Simulation summary

Calculations on an O atom (bonded to 1 In and 3 Zn; 2.74 Å from the defect) at two interstitial H from a split H2 (charge 0; as one H on metal and a hydroxyl; the metals nearest to either H are Zn at 1.7 Å, Zn at 1.8 Å, Zn at 2.2 Å, In at 2.6 Å and In at 2.8 Å) in amorphous In-Ga-Zn oxide (In:Ga:Zn = 2:1:3) with DFT (r2SCAN) (remark: not checked against measurements; a learned potential made the glass; with the core hole its sign may differ) yield an initial-state O 1s core-level binding energy shift relative to the O average in the defect-free film of -0.02 eV and an initial-state O 1s core-level binding energy shift relative to the same atom in the defect-free structure of -0.06 eV.

Calculations on an O atom (bonded to 2 Ga and 1 Zn; 2.65 Å from the defect) at an O vacancy holding one H (charge -1; as H on metal; the missing O was bonded to 2 Ga and 2 Zn; nearest metals Ga at 1.7 Å, Zn at 2.1 Å, Ga at 2.3 Å, Zn at 2.4 Å and Zn at 2.8 Å) in amorphous gallium zinc oxide with an atomic Ga:Zn ratio of 1:1 with DFT (r2SCAN) (remark: not checked against measurements; a learned potential made the glass; it may ionize in a larger cell; metals trap two of the electrons; without the cell's charged background, about 0.2 eV higher per unit of positive charge; with the core hole its sign may differ) yield an initial-state O 1s core-level binding energy shift relative to the O average in the defect-free film of -0.12 eV and an initial-state O 1s core-level binding energy shift relative to the same atom in the defect-free structure of 0.09 eV.

Calculations on an O atom (bonded to 3 Ga; 3.30 Å from the defect) at an O vacancy (charge +2; the missing O was bonded to 3 Ga; nearest metals Ga at 2.2 Å, Ga at 2.4 Å, Ga at 2.5 Å, Ga at 2.5 Å and Ga at 2.8 Å) in amorphous gallium zinc oxide with an atomic Ga:Zn ratio of 5:1 with DFT (r2SCAN) (remark: not checked against measurements; a learned potential made the glass; includes a lasting rearrangement of the glass; without the cell's charged background, about 0.2 eV higher per unit of positive charge; with the core hole its sign may differ) yield an initial-state O 1s core-level binding energy shift relative to the O average in the defect-free film of -0.20 eV and an initial-state O 1s core-level binding energy shift relative to the same atom in the defect-free structure of -0.16 eV.

Calculations on an O atom (bonded to 2 In and 1 Zn; to 2 In and 2 Zn without the defect; 2.65 Å from the defect) at interstitial H (charge +1; as a hydroxyl; nearest metals Zn at 2.5 Å, In at 2.6 Å, In at 2.7 Å, In at 3.1 Å and Zn at 3.1 Å) in amorphous indium zinc oxide with an atomic In:Zn ratio of 2:1 with DFT (r2SCAN) (remark: not checked against measurements; a learned potential made the glass; includes a lasting rearrangement of the glass; without the cell's charged background, about 0.2 eV higher per unit of positive charge; with the core hole its sign may differ) yield an initial-state O 1s core-level binding energy shift relative to the O average in the defect-free film of -0.47 eV and an initial-state O 1s core-level binding energy shift relative to the same atom in the defect-free structure of -0.62 eV.

Calculations on an O atom (bonded to 4 In; 3.45 Å from the defect) at an O vacancy holding one H (charge +1; as H on metal; the missing O was bonded to 2 In and 1 Ga; nearest metals Ga at 1.7 Å, In at 2.1 Å, In at 2.3 Å, Ga at 3.4 Å and Ga at 3.5 Å) in amorphous indium gallium oxide with an atomic In:Ga ratio of 1:2 with DFT (r2SCAN) (remark: not checked against measurements; a learned potential made the glass; without the cell's charged background, about 0.2 eV higher per unit of positive charge; with the core hole its sign may differ) yield an initial-state O 1s core-level binding energy shift relative to the O average in the defect-free film of 0.47 eV and an initial-state O 1s core-level binding energy shift relative to the same atom in the defect-free structure of 0.11 eV.

With DFT (r2SCAN), we obtain for an O atom (bonded to 1 In and 2 Zn; 2.72 Å from the defect) at interstitial H (charge +1; as a hydroxyl; nearest metals Zn at 2.2 Å, Zn at 2.5 Å, In at 2.7 Å, In at 2.8 Å and Zn at 2.8 Å) in amorphous indium zinc oxide with an atomic In:Zn ratio of 1:3 (remark: not checked against measurements; a learned potential made the glass; without the cell's charged background, about 0.2 eV higher per unit of positive charge; with the core hole its sign may differ) an initial-state O 1s core-level binding energy shift relative to the O average in the defect-free film of -0.16 eV and an initial-state O 1s core-level binding energy shift relative to the same atom in the defect-free structure of 0.08 eV.

With DFT (r2SCAN), we obtain for an O atom (bonded to 1 In and 2 Ga; 3.02 Å from the defect) at an O vacancy with one H 2.9 Å away (charge -1; as H on metal; the missing O was bonded to 2 In, 1 Ga and 1 Zn; the metals nearest to the vacant site are In at 1.4 Å, Ga at 1.7 Å, In at 2.5 Å, Zn at 2.5 Å and In at 3.6 Å) in amorphous mixed oxide of indium, gallium and zinc in the atomic proportions 3:1:1 (remark: not checked against measurements; a learned potential made the glass; metals trap two of the electrons, and in HSE06 such forms are almost never as stable as charge +1; without the cell's charged background, about 0.2 eV higher per unit of positive charge; with the core hole its sign may differ) an initial-state O 1s core-level binding energy shift relative to the O average in the defect-free film of 0.08 eV and an initial-state O 1s core-level binding energy shift relative to the same atom in the defect-free structure of -0.09 eV.

Calculations on an O atom (bonded to 2 In and 1 Ga; 3.79 Å from the defect) at interstitial H (charge -1; as H on metal; nearest metals Ga at 1.6 Å, In at 2.3 Å, In at 2.9 Å, In at 3.5 Å and In at 3.6 Å) in amorphous indium gallium oxide with an atomic In:Ga ratio of 2:1 with DFT (r2SCAN) (remark: not checked against measurements; a learned potential made the glass; usually not the lowest form at this charge; includes a lasting rearrangement of the glass; without the cell's charged background, about 0.2 eV higher per unit of positive charge; with the core hole its sign may differ) yield an initial-state O 1s core-level binding energy shift relative to the O average in the defect-free film of 0.16 eV and an initial-state O 1s core-level binding energy shift relative to the same atom in the defect-free structure of 0.06 eV.

With DFT (r2SCAN), we obtain for an O atom (bonded to 3 Ga; 3.21 Å from the defect) at an O vacancy (charge 0; the missing O was bonded to 3 Ga; nearest metals Ga at 1.4 Å, Ga at 1.8 Å, Ga at 2.2 Å, Ga at 3.4 Å and Ga at 3.4 Å) in amorphous indium gallium oxide with an atomic In:Ga ratio of 1:5 (remark: not checked against measurements; a learned potential made the glass; with the core hole its sign may differ) an initial-state O 1s core-level binding energy shift relative to the O average in the defect-free film of 0.04 eV and an initial-state O 1s core-level binding energy shift relative to the same atom in the defect-free structure of -0.09 eV.

With DFT (r2SCAN), we obtain for an O atom (bonded to 4 Zn; 3.63 Å from the defect) at an O vacancy (charge +2; the missing O was bonded to 1 Ga and 3 Zn; nearest metals Zn at 2.5 Å, Zn at 2.7 Å, Zn at 2.8 Å, Zn at 2.9 Å and Ga at 3.0 Å) in amorphous gallium zinc oxide with an atomic Ga:Zn ratio of 1:2 (remark: not checked against measurements; a learned potential made the glass; includes a lasting rearrangement of the glass; without the cell's charged background, about 0.2 eV higher per unit of positive charge; with the core hole its sign may differ) an initial-state O 1s core-level binding energy shift relative to the O average in the defect-free film of -0.47 eV and an initial-state O 1s core-level binding energy shift relative to the same atom in the defect-free structure of -0.48 eV.

With DFT (r2SCAN), we obtain for an O atom (bonded to 1 In, 1 Ga and 1 Zn; 2.98 Å from the defect) at interstitial H (charge -1; as H on metal; nearest metals Ga at 1.8 Å, Zn at 1.8 Å, Zn at 2.8 Å, In at 2.9 Å and Ga at 3.1 Å) in amorphous In-Ga-Zn oxide (In:Ga:Zn = 1:3:2) (remark: not checked against measurements; a learned potential made the glass; usually not the lowest form at this charge; without the cell's charged background, about 0.2 eV higher per unit of positive charge; with the core hole its sign may differ) an initial-state O 1s core-level binding energy shift relative to the O average in the defect-free film of -0.06 eV and an initial-state O 1s core-level binding energy shift relative to the same atom in the defect-free structure of -0.08 eV.

Calculations on an O atom (bonded to 3 In and 1 Zn; 3.52 Å from the defect) at interstitial H (charge -1; as a hydroxyl; nearest metals In at 2.4 Å, Zn at 2.5 Å, Zn at 2.5 Å, In at 2.6 Å and Zn at 3.4 Å) in amorphous indium zinc oxide with an atomic In:Zn ratio of 1:2 with DFT (r2SCAN) (remark: not checked against measurements; a learned potential made the glass; it may ionize in a larger cell; metals trap two of the electrons, and in HSE06 such forms are almost never as stable as charge +1; without the cell's charged background, about 0.2 eV higher per unit of positive charge; with the core hole its sign may differ) yield an initial-state O 1s core-level binding energy shift relative to the O average in the defect-free film of -0.39 eV and an initial-state O 1s core-level binding energy shift relative to the same atom in the defect-free structure of -0.58 eV.

Calculations on an O atom (bonded to 2 Ga and 1 Zn; 3.42 Å from the defect) at an O vacancy holding one H (charge +1; as H on metal; the missing O was bonded to 1 Ga and 3 Zn; nearest metals Ga at 1.8 Å, Zn at 2.0 Å, Zn at 2.3 Å, Zn at 2.8 Å and Ga at 3.4 Å) in amorphous mixed oxide of indium, gallium and zinc in the atomic proportions 1:3:6 with DFT (r2SCAN) (remark: not checked against measurements; a learned potential made the glass; without the cell's charged background, about 0.2 eV higher per unit of positive charge; with the core hole its sign may differ) yield an initial-state O 1s core-level binding energy shift relative to the O average in the defect-free film of 0.01 eV and an initial-state O 1s core-level binding energy shift relative to the same atom in the defect-free structure of 0.02 eV.

With DFT (r2SCAN), we obtain for an O atom (bonded to 3 Ga; 2.86 Å from the defect) at an O vacancy (charge 0; the missing O was bonded to 2 Ga; nearest metals Ga at 1.4 Å, Ga at 1.6 Å, Ga at 2.7 Å, Ga at 3.6 Å and Ga at 3.6 Å) in Ga₂O₃ (amorphous) (remark: not checked against measurements; a learned potential made the glass; with the core hole its sign may differ) an initial-state O 1s core-level binding energy shift relative to the O average in the defect-free film of 0.70 eV and an initial-state O 1s core-level binding energy shift relative to the same atom in the defect-free structure of 0.24 eV.

Calculations on an O atom (neighbours Ga at 1.92 Å (which has 5 O), Zn at 2.07 Å (4 O), In at 2.12 Å (4 O), Zn at 2.25 Å (5 O); 3.31 Å from the defect) at an O vacancy (charge 0; the missing O was bonded to 3 In; nearest metals In at 1.9 Å, In at 1.9 Å, In at 2.3 Å, Zn at 3.5 Å and Zn at 3.5 Å) in amorphous In-Ga-Zn oxide (In:Ga:Zn = 3:1:2) with DFT (r2SCAN) (remark: not checked against measurements; a learned potential made the glass; with the core hole its sign may differ) yield an initial-state O 1s core-level binding energy shift relative to the O average in the defect-free film of 0.54 eV and an initial-state O 1s core-level binding energy shift relative to the same atom in the defect-free structure of 0.14 eV.

Calculations on an O atom (bonded to 3 Ga; 2.81 Å from the defect) at an O vacancy (charge +2; the missing O was bonded to 2 Ga and 1 Zn; nearest metals Zn at 2.2 Å, Ga at 2.7 Å, Ga at 3.3 Å, Ga at 3.5 Å and Zn at 3.5 Å) in amorphous gallium zinc oxide with an atomic Ga:Zn ratio of 2:1 with DFT (r2SCAN) (remark: not checked against measurements; a learned potential made the glass; without the cell's charged background, about 0.2 eV higher per unit of positive charge; with the core hole its sign may differ) yield an initial-state O 1s core-level binding energy shift relative to the O average in the defect-free film of 1.03 eV and an initial-state O 1s core-level binding energy shift relative to the same atom in the defect-free structure of 0.39 eV.

Calculations on an O atom (bonded to 1 Ga and 2 Zn; 3.01 Å from the defect) at interstitial H (charge -1; as H on metal; nearest metals Zn at 1.7 Å, Ga at 1.8 Å, Zn at 2.2 Å, Zn at 3.0 Å and Zn at 3.1 Å) in amorphous gallium zinc oxide with an atomic Ga:Zn ratio of 1:5 with DFT (r2SCAN) (remark: not checked against measurements; a learned potential made the glass; usually not the lowest form at this charge; without the cell's charged background, about 0.2 eV higher per unit of positive charge; with the core hole its sign may differ) yield an initial-state O 1s core-level binding energy shift relative to the O average in the defect-free film of -0.43 eV and an initial-state O 1s core-level binding energy shift relative to the same atom in the defect-free structure of 0.13 eV.

Calculations on an O atom (bonded to 1 Ga and 2 Zn; to 1 Ga and 3 Zn without the defect; 1.75 Å from the defect) at interstitial H (charge +1; as a hydroxyl; nearest metals Zn at 2.3 Å, Ga at 2.4 Å, Zn at 2.5 Å, Ga at 2.6 Å and Zn at 3.1 Å) in amorphous mixed oxide of indium, gallium and zinc in the atomic proportions 1:1:4 with DFT (r2SCAN) (remark: not checked against measurements; a learned potential made the glass; includes a lasting rearrangement of the glass; without the cell's charged background, about 0.2 eV higher per unit of positive charge; with the core hole its sign may differ) yield an initial-state O 1s core-level binding energy shift relative to the O average in the defect-free film of 0.14 eV and an initial-state O 1s core-level binding energy shift relative to the same atom in the defect-free structure of 0.17 eV.

With DFT (r2SCAN), we obtain for an O atom (bonded to 1 In and 2 Ga; 3.71 Å from the defect) at interstitial H (charge +1; as a hydroxyl; nearest metals Zn at 2.4 Å, Zn at 2.4 Å, In at 2.6 Å, Ga at 2.7 Å and In at 2.9 Å) in amorphous mixed oxide of indium, gallium and zinc in the atomic proportions 5:1:6 (remark: not checked against measurements; a learned potential made the glass; without the cell's charged background, about 0.2 eV higher per unit of positive charge; with the core hole its sign may differ) an initial-state O 1s core-level binding energy shift relative to the O average in the defect-free film of 0.89 eV and an initial-state O 1s core-level binding energy shift relative to the same atom in the defect-free structure of 0.01 eV.

Calculations on an O atom (bonded to 1 In, 1 Ga and 1 Zn; 2.85 Å from the defect) at interstitial H (charge -1; as a hydroxyl; nearest metals Ga at 2.5 Å, In at 2.7 Å, In at 2.9 Å, In at 2.9 Å and In at 2.9 Å) in amorphous mixed oxide of indium, gallium and zinc in the atomic proportions 10:1:1 with DFT (r2SCAN) (remark: not checked against measurements; a learned potential made the glass; metals trap two of the electrons, and in HSE06 such forms are almost never as stable as charge +1; without the cell's charged background, about 0.2 eV higher per unit of positive charge; with the core hole its sign may differ) yield an initial-state O 1s core-level binding energy shift relative to the O average in the defect-free film of -0.95 eV and an initial-state O 1s core-level binding energy shift relative to the same atom in the defect-free structure of -0.30 eV.

Calculations on an O atom (bonded to 1 In and 2 Zn; 3.06 Å from the defect) at interstitial H (charge -1; as H on metal; nearest metals Ga at 1.6 Å, Zn at 1.8 Å, In at 2.5 Å, Zn at 2.7 Å and Ga at 3.1 Å) in amorphous In-Ga-Zn oxide (In:Ga:Zn = 4:1:1) with DFT (r2SCAN) (remark: not checked against measurements; a learned potential made the glass; usually not the lowest form at this charge; includes a lasting rearrangement of the glass; without the cell's charged background, about 0.2 eV higher per unit of positive charge; with the core hole its sign may differ) yield an initial-state O 1s core-level binding energy shift relative to the O average in the defect-free film of -0.52 eV and an initial-state O 1s core-level binding energy shift relative to the same atom in the defect-free structure of 0.12 eV.

With DFT (r2SCAN), we obtain for an O atom (bonded to 3 In and 1 Zn; 3.09 Å from the defect) at an O vacancy holding two H (charge +2; as one H on metal and a hydroxyl; the missing O was bonded to 3 In; nearest metals In at 1.9 Å, In at 2.2 Å, In at 2.7 Å, In at 3.1 Å and In at 3.3 Å) in amorphous indium zinc oxide with an atomic In:Zn ratio of 5:1 (remark: not checked against measurements; a learned potential made the glass; without the cell's charged background, about 0.2 eV higher per unit of positive charge; with the core hole its sign may differ) an initial-state O 1s core-level binding energy shift relative to the O average in the defect-free film of 0.41 eV and an initial-state O 1s core-level binding energy shift relative to the same atom in the defect-free structure of 0.09 eV.

With DFT (r2SCAN), we obtain for an O atom (bonded to 2 In, 1 Ga and 1 Zn; 3.49 Å from the defect) at interstitial H (charge -1; as a hydroxyl; nearest metals In at 2.5 Å, Zn at 2.6 Å, In at 2.7 Å, In at 2.7 Å and Zn at 2.8 Å) in amorphous In-Ga-Zn oxide (In:Ga:Zn = 1:2:1) (remark: not checked against measurements; a learned potential made the glass; it may ionize in a larger cell; metals trap two of the electrons, and in HSE06 such forms are almost never as stable as charge +1; includes a lasting rearrangement of the glass; without the cell's charged background, about 0.2 eV higher per unit of positive charge; with the core hole its sign may differ) an initial-state O 1s core-level binding energy shift relative to the O average in the defect-free film of -0.05 eV and an initial-state O 1s core-level binding energy shift relative to the same atom in the defect-free structure of 0.38 eV.

Calculations on an O atom (bonded to 1 Ga and 2 Zn; 3.90 Å from the defect) at interstitial H (charge -1; as a hydroxyl; nearest metals Zn at 2.4 Å, Zn at 2.5 Å, Zn at 2.5 Å, Ga at 2.5 Å and Zn at 2.9 Å) in amorphous In-Ga-Zn oxide (In:Ga:Zn = 1:1:2) with DFT (r2SCAN) (remark: not checked against measurements; a learned potential made the glass; it may ionize in a larger cell; metals trap two of the electrons, and in HSE06 such forms are almost never as stable as charge +1; without the cell's charged background, about 0.2 eV higher per unit of positive charge; with the core hole its sign may differ) yield an initial-state O 1s core-level binding energy shift relative to the O average in the defect-free film of -0.40 eV and an initial-state O 1s core-level binding energy shift relative to the same atom in the defect-free structure of 0.11 eV.

Calculations on an O atom (bonded to 3 In and 1 Zn; 3.33 Å from the defect) at an O vacancy holding one H (charge -1; as H on metal; the missing O was bonded to 1 In, 1 Ga and 2 Zn; nearest metals Ga at 1.8 Å, Zn at 1.8 Å, In at 2.4 Å, Zn at 2.4 Å and Ga at 2.6 Å) in amorphous In-Ga-Zn oxide (In:Ga:Zn = 3:2:1) with DFT (r2SCAN) (remark: not checked against measurements; a learned potential made the glass; it may ionize in a larger cell; metals trap two of the electrons, and in HSE06 such forms are almost never as stable as charge +1; without the cell's charged background, about 0.2 eV higher per unit of positive charge; with the core hole its sign may differ) yield an initial-state O 1s core-level binding energy shift relative to the O average in the defect-free film of -0.29 eV and an initial-state O 1s core-level binding energy shift relative to the same atom in the defect-free structure of 0.00 eV.

Calculations on an O atom (bonded to 1 In, 2 Ga and 1 Zn; 2.39 Å from the defect) at an O vacancy holding one H (charge +1; as H on metal; the missing O was bonded to 1 In and 2 Ga; nearest metals Ga at 1.8 Å, In at 2.2 Å, Ga at 2.5 Å, Ga at 3.4 Å and Ga at 3.8 Å) in amorphous mixed oxide of indium, gallium and zinc in the atomic proportions 2:3:1 with DFT (r2SCAN) (remark: not checked against measurements; a learned potential made the glass; without the cell's charged background, about 0.2 eV higher per unit of positive charge; with the core hole its sign may differ) yield an initial-state O 1s core-level binding energy shift relative to the O average in the defect-free film of 1.30 eV and an initial-state O 1s core-level binding energy shift relative to the same atom in the defect-free structure of 0.21 eV.

With DFT (r2SCAN), we obtain for an O atom (bonded to 4 In; 3.46 Å from the defect) at an O vacancy (charge +2; the missing O was bonded to 3 In; nearest metals In at 2.1 Å, In at 2.2 Å, In at 2.4 Å, In at 2.8 Å and In at 3.3 Å) in In₂O₃ (amorphous) (remark: not checked against measurements; a learned potential made the glass; without the cell's charged background, about 0.2 eV higher per unit of positive charge; with the core hole its sign may differ) an initial-state O 1s core-level binding energy shift relative to the O average in the defect-free film of 0.14 eV and an initial-state O 1s core-level binding energy shift relative to the same atom in the defect-free structure of -0.20 eV.

With DFT (r2SCAN), we obtain for an O atom (bonded to 1 In, 1 Ga and 1 Zn; 3.35 Å from the defect) at an O vacancy (charge +2; the missing O was bonded to 1 In, 1 Ga and 2 Zn; nearest metals Zn at 1.5 Å, Ga at 2.3 Å, In at 2.4 Å, Ga at 3.2 Å and Zn at 3.3 Å) in amorphous InGaZnO4 of low density (5.53 g/cm³) (remark: not checked against measurements; a learned potential made the glass; without the cell's charged background, about 0.2 eV higher per unit of positive charge; with the core hole its sign may differ) an initial-state O 1s core-level binding energy shift relative to the O average in the defect-free film of -0.49 eV and an initial-state O 1s core-level binding energy shift relative to the same atom in the defect-free structure of -0.05 eV.

With DFT (r2SCAN), we obtain for an O atom (bonded to 3 In; 1.49 Å from the defect) at interstitial H (charge +1; as a hydroxyl; nearest metals In at 2.4 Å, In at 2.4 Å, In at 2.8 Å, In at 2.9 Å and In at 2.9 Å) in amorphous indium gallium oxide with an atomic In:Ga ratio of 3:1 (remark: not checked against measurements; a learned potential made the glass; without the cell's charged background, about 0.2 eV higher per unit of positive charge; with the core hole its sign may differ) an initial-state O 1s core-level binding energy shift relative to the O average in the defect-free film of 0.16 eV and an initial-state O 1s core-level binding energy shift relative to the same atom in the defect-free structure of 0.57 eV.

With DFT (r2SCAN), we obtain for an O atom (neighbours Zn at 1.88 Å (which has 4 O), Zn at 1.99 Å (5 O), Zn at 2.03 Å (5 O), Zn at 2.13 Å (5 O)) in amorphous indium zinc oxide with an atomic In:Zn ratio of 1:5 (quenched, defect-free, sample ID 4) (remark: not checked against measurements; a learned potential made the glass) an initial-state O 1s core-level binding energy shift relative to the O average in the defect-free film of -0.49 eV.